Calculated properties

Calculations on trigonal ordered Cd₀.₅Hg₀.₅S₀.₅Se₀.₅ in P3m1 (+0.8% uniaxial strain along [0001]) with Stillinger-Weber (force field) yield a volume of 26 Å³/atom. Calculations on trigonal SnSi₄C in P3m1 with DFT-PBEsol yield a volume of 18 Å³/atom.